Calculated properties

At the HSE06 level, a neutral H(i) center in Ga6NP2As3 (space group C2) (36-atom cell, chemical potentials of the pure elements) (remark: doubtful: it includes the strain energy of another functional's geometry) shows a formation energy of 1.00 eV.

According to vdW-DF-cx, BaZn2Al (space group R3m) has a formation energy of -0.19 eV per atom.

At the vdW-DF2 level, a Fe(Cr) center (14-fold site) in V4MoCr3 (space group Pmmm) (site fraction 1/12) shows a density of states within about 0.4 eV of the Fermi level of 0.888 states/eV per atom.

At the r2SCAN level, the V2CoNiSi2(11-20) surface (space group R-3m) (thickness t = 3.8 Å) (remark: doubtful) shows a density of states within about 0.2 eV of the Fermi level of 0.724 states/eV per atom, a spin polarisation near the Fermi level of 30.26 % and a largest spin moment on one atom of 2.009 μB.

According to HSE06, the (010) surface of CdTe (space group Pbca) (9.2 Å film) has an ionization potential of 5.94 eV. In experiments on CdTe (F-43m), the ionisation energy is 5.78 eV.

At the HSE06 level, a neutral V(Rh) center in CaMg2Rh (space group Cmcm) (32-atom cell, chemical potentials of the pure elements) (remark: doubtful: it includes the strain energy of another functional's geometry) shows a formation energy of 1.67 eV.

According to r2SCAN, the (001) surface of ZrCuGe (space group P4/nmm) (20.0 Å film) has a computed band gap of 0.00 eV.

At the vdW-DF3-opt1 level, Y2Ge5 (space group Pmmn) shows a computed band gap of 0.00 eV.